Simulation summary

underdense amorphous InGaZnO4 of density 4.75 g/cm³, O vacancy holding one H (charge 0; with one electron trapped on metals) by HSE06 on r2SCAN geometries (remark: not checked against measurements; a learned potential made the glass; such forms are almost never the stable ones; some sites may ionize in a larger cell) → standard deviation of the whole ESR pattern from In, Ga and H hyperfine splittings (mean over 12 sites) 509.3 mT, standard deviation of the whole ESR pattern from In, Ga and H hyperfine splittings (lowest of 12 sites) 74.8 mT, standard deviation of the whole ESR pattern from In, Ga and H hyperfine splittings (highest of 12 sites) 841.3 mT, scatter (1σ) of the standard deviation of the whole ESR pattern from In, Ga and H hyperfine splittings (over 12 sites) 269.2 mT
α-quartz SiO2(0001) with a geminal silanol density of 9.7 nm⁻², surface Si atom (bonded to 3 O, and to O of the adsorbate; 0.6 Å below the adsorbate-free surface's top heavy atom) beside adsorbed atomic O, adsorbate coverage of 0.70 per nm² by r2SCAN on r2SCAN+rVV10 geometries (remark: at best metastable, as a reacted form is lower; a bond of the surface opens) → Bader charge of Si (ground state) 3.21 e, Bader charge of Si (with the core hole, counting its charge) 3.44 e